GePoO₄ in I4₁/amd, Ga substituting for Ge (Ga_Ge)
functional: the study of a defect (r2SCAN, against HSE06's band edges)
defect's formation energy in mid-gap, under the growth that favours it: -0.07 eV

Zr₄AgHg₃ in I4/mmm, neutral Hg vacancy (V_Hg)
functional: r²SCAN
change of the net moment by a vacancy: 0.29 μB